First-principles data

r2SCAN+rVV10 gives the reaction Hf-N + H2 → Hf-H + H-N of one molecule with one Hf-N bond in Hf$_{2}$Si$_{2}$O$_{5}$N$_{2}$ in non-crystalline form (pre-reaction complex at one representative 2.46 Å Hf–N bond, attacked Hf coordinated by 5 O and 3 N, leaving N by 1 Si and 3 Hf at 94°, 94° and 127° to that bond) (remark: a learned potential made the glass) a Bader charge of the attacked Hf of 2.54 e, a Bader charge of the leaving N of -1.91 e, a Bader charge of the molecule's attacking H of 0.03 e and a Bader charge of the transferred H of -0.07 e.